We ran r²SCAN on MgZrO3 (R-3, #148) and found that its gap slope with pressure is -0.6 meV/GPa, its theoretical gap slope with log volume is 0.09 eV, its theoretical least direct gap slope with log volume is 0.05 eV and its hydrostatic bulk modulus is 153 GPa.
When AgHf(BO3)2 (C2/c, #15) is calculated with r²SCAN, the gap slope with pressure is -1.2 meV/GPa, the theoretical gap slope with log volume is 0.16 eV, the theoretical least direct gap slope with log volume is -0.16 eV, the log moment slope with log volume is 0.04 and the hydrostatic bulk modulus is 134 GPa.
When Ba3WO6 (R-3, #148) is calculated with r²SCAN, the gap slope with pressure is 17.9 meV/GPa, the theoretical gap slope with log volume is -1.58 eV, the theoretical least direct gap slope with log volume is -1.74 eV and the hydrostatic bulk modulus is 87.9 GPa.
We ran r2SCAN+rVV10 on C4H8N2O3 (P2_1, #4) and found that its gap slope with pressure is 4.5 meV/GPa, its theoretical gap slope with log volume is -0.10 eV, its theoretical least direct gap slope with log volume is 0.04 eV and its hydrostatic bulk modulus is 23.1 GPa.